Compound	Space group	Case	Method	Result
Y₃Sc₂InN₆	Cm	-1.5% biaxial strain in the (010) plane	PBEsol	electron band mass 0.32 m_e
CaHBO₃	P2₁/c	-2% biaxial strain in the (001) plane	PBE	total energy per atom referenced to zero strain 3.835 meV per atom; mean biaxial stress (tension positive) -2.588 GPa
ScHgInC₂	P4̄m2	-	PET-OMAD-S (machine-learned potential)	average volume per atom 17 A^3/atom
ZrWO₅	I4mm	-	SCAN	computed VBM–CBM gap 1.8 eV